DFT results

Calculations on the reaction [C8H11O2Si]* + Mo(CO)6 → [C8H11O2Si]Mo(CO)5* + CO at a full inhibitor layer of trimethoxy(phenyl)silane (bound by SiPh(OMe)3 + H* → SiC8H11O2* + CH4O; 2.1 per nm²), less one molecule per cell, on non-crystalline SiO2 with 4.1 surface OH groups per square nanometer (surface cell area 1.45 nm²) with r2SCAN+rVV10 (remark: one patch of a glass that a learned potential made; the reference layer relaxed to a lower form; the slab has a lower form) yield a reacting Mo-O distance at the transition state of 2.79 Å and a reacting Mo-C distance at the transition state of 2.84 Å.

With DD-RSH-CAM, we obtain for a substitutional In impurity at the Si site in zinc-blende GeSi (remark: may be too deep; this method missed its lab check) a transition level above valence band (0/-1) of 0.27 eV and a transition level below conduction band (0/-1) of 0.74 eV.